reaction Mo(CH2CHCH2)Cp(CO)2* + H* → MoCp(CO)2* + CH3CHCH2* on Mo(321) / rev-vdW-DF2 (remark: this method missed its lab check; the saddle is only one stage's, and another may be higher; a lower path, on which other bonds change too, may exist; the barrier may be far too high, as the path may not begin at the reactant's lowest pose; DFT didn't follow the whole path) / E_a relative to separately adsorbed reactants: 2.08 eV
reaction Ru(C6H6)(chd)* + O* → Ru(C6H6)* + cyclo[CH(O)CH2CH2CHCHCH]* on Ru(0001) precovered with 7.5 O per nm², 1.59 nm² cell, chd: 1,3-cyclohexadiene / optB88-vdW//rev-vdW-DF2 (remark: the same calculation in rev-vdW-DF2 missed its lab check on clean surfaces' barriers; only an estimate, as no saddle converged) / E_a relative to separately adsorbed reactants: 4.37 eV
NH3* + F* → NH2* + HF* step on the (110) surface of RhAl with mixed Al/Rh termination / optB88-vdW//rev-vdW-DF2 (remark: the same calculation in rev-vdW-DF2 missed its lab check; a lower minimum lies just before the saddle) / E_a relative to separately adsorbed reactants: 1.10 eV
surface reaction between AlH3F* and WOF3* giving WHOF3* and AlH2F* on tungsten (110) / r²SCAN+rVV10//rev-vdW-DF2 (remark: the same calculation in rev-vdW-DF2 missed its lab check; the saddle is only one stage's, and another may be higher; DFT didn't follow the whole path) / E_a relative to separately adsorbed reactants: 1.35 eV
the reaction W(N(CH3)2)2* + H* → W(N(CH3)2)* + HN(CH3)2* on Si-terminated tetragonal WSi2(112) / rev-vdW-DF2 (remark: this method missed its lab check; only an estimate, as no saddle converged) / E_a relative to separately adsorbed reactants: 1.48 eV
TiF2* + H* -> TiF* + HF* step on the Si-terminated C54-TiSi2(111) slab / r²SCAN+rVV10//rev-vdW-DF2 (remark: the same calculation in rev-vdW-DF2 missed its lab check; the saddle is only one stage's, and another may be higher; DFT didn't follow the whole path) / E_a relative to separately adsorbed reactants: 1.41 eV
elementary step IrF6* + B* → IrF5* + BF* on Ir(211) / rev-vdW-DF2 (remark: this method missed its lab check) / E_a relative to separately adsorbed reactants: 0.85 eV
the reaction N(CH3)2* + N2H4* → HN(CH3)2* + NH2NH* on N/Ti-terminated TiN(100) / optB88-vdW//rev-vdW-DF2 (remark: the same calculation in rev-vdW-DF2 missed its lab check; a lower minimum lies just before the saddle; the top lies below the separated reactants or products) / E_a relative to separately adsorbed reactants: -0.38 eV
reaction Ta(CH3)* + H* → Ta* + CH4* on N-terminated ε-TaN(10-11) / RPBE//rev-vdW-DF2 (remark: the saddle is only one stage's, and another may be higher; DFT didn't follow the whole path) / E_a relative to separately adsorbed reactants: 1.44 eV
reaction NiCp2* + H* → Ni(Cp)* + CpH* on Ni/Si-terminated NiSi(111) / r²SCAN+rVV10//rev-vdW-DF2 (remark: the same calculation in rev-vdW-DF2 missed its lab check; the surface itself rearranges; the saddle is only one stage's, and another may be higher; DFT didn't follow the whole path) / E_a relative to separately adsorbed reactants: 1.75 eV
the reaction cyclo[CH(O)CHCHCHCHCH]* + O* → cyclo[CCHCH(O)CHCHCH]* + OH* on Rh(211) / RPBE//rev-vdW-DF2 (remark: a lower minimum lies just before the saddle) / E_a relative to separately adsorbed reactants: 1.28 eV
reaction Cu(hfac)* + O* → Cu* + CF3C(O)2CHC(CF3)O* on Cu(111), hfac: hexafluoroacetylacetonate / rev-vdW-DF2 (remark: this method missed its lab check; the saddle is only one stage's, and another may be higher; DFT didn't follow the whole path) / E_a relative to separately adsorbed reactants: 0.59 eV
adsorbed MoF6 + adsorbed H → adsorbed MoF5 + adsorbed HF on Si-terminated Mo3Si(110) / r²SCAN+rVV10//rev-vdW-DF2 (remark: the same calculation in rev-vdW-DF2 missed its lab check) / E_a relative to separately adsorbed reactants: 1.77 eV
elementary step CH3N(CH)CHCN(CH2)CH3* + O* → CH3N(C)CHCN(CH2)CH3* + OH* on Co(0001) / rev-vdW-DF2 (remark: this method missed its lab check; close to its periodic image, so may depend on the cell's size) / E_a relative to separately adsorbed reactants: 1.25 eV
the reaction NH3* + I* → NH2* + HI* on Co/Si-terminated CoSi(100) / optB88-vdW//rev-vdW-DF2 (remark: the same calculation in rev-vdW-DF2 missed its lab check) / E_a relative to separately adsorbed reactants: 1.37 eV
reaction H2* + Cl* → HCl* + H* on Al/Sc-terminated Al3Sc(111) / rev-vdW-DF2 (remark: this method missed its lab check) / E_a relative to separately adsorbed reactants: 1.35 eV